Calculated properties

Formula  Functional  Remark  Computed Tauc bandgap Eg [eV]  n (λ = 633 nm)
a-Si0.79Zr0.16Al0.05O0.87N0.74  r2SCAN with HSE06's shift  a learned potential made the glass  3.789  1.870